Computed values

Crystal  System  Functional  Remark  Result
free-standing HfO2 slab (parent phase: monoclinic P21/c, orientation: (100), cation layers: 6)  at -1.5% biaxial strain, bare  r²SCAN+rVV10  not checked against measurements  specific surface energy (mean of both faces, relative to the equally strained crystal) 2.26 J/m^2; energy above the unstrained bulk P21/c phase 640.4 meV per cation; excess energy of the equally strained parent bulk over the zero-strain bulk monoclinic polymorph (P21/c) 20.4 meV per cation; magnitude of the vacuum-level offset between the two faces 0.00 eV
a free-standing (101) film of 4 cation layers cut from polar orthorhombic (Pca21) ZrO2  polar axis c, with 1 × (OH⁻ added on the positive face and H⁺ added on the negative face) per 37 Å² cell  LDA on r²SCAN+rVV10 geometries  not checked against measurements  specific surface energy (mean of both faces, relative to the crystal and free H2O at 0 K) 1.28 J/m^2; ΔE vs. bulk m-phase (P21/c) and free H2O at 0 K 779.2 meV per cation; bulk energy of the parent phase with respect to monoclinic P21/c bulk 40.1 meV per cation; ΔE per surface charge pair added by H2O uptake, vs. the bare slab (negative if favorable) -2.562 eV